| crystal | system | method | remark | ΔE_seg from a substitutional site in bulk NiAl (negative = attractive) [eV] |
|---|---|---|---|---|
| Cu substituting for Al at the Σ3 (112)[1-10] symmetric tilt grain boundary in NiAl with the CsCl structure | replacing the least crowded aluminum atom, one solute atom for every 0.80 nm² | r2SCAN | not checked against measurements | 0.10 |